Computed values

Formula	Case	Theory	Remark	Result
Si DB backed by three Si atoms near the Si(001)/SiO2 interface, interface model 3	0.8 Å into the Si from interface 2, total charge 0, reaction: Si• + HCl → Si-Cl + H	HISS	one path at one site in one model; the released atom ends up bonded, not free; may include a change elsewhere in the stack; not checked against measurements	relative energy of the transition state (zero: separated neutral dangling bond and HCl gas molecule) 1.59 eV; E_FS relative to neutral DB + HCl(g) 0.42 eV
undercoordinated In with one dangling bond, two bonds to As and one to O near the interface of HfO2-capped, In-terminated InAs(001)	0.3 Å into the InAs from interface 1, the upper cation-terminated (001) face of InAs against HfO2, total charge 0, reaction: In• + HCl → In-Cl + H	RPBE	one path at one site in one model; the released atom ends up bonded, not free; not checked against measurements	relative energy of the transition state (zero: separated neutral dangling bond and HCl gas molecule) 1.80 eV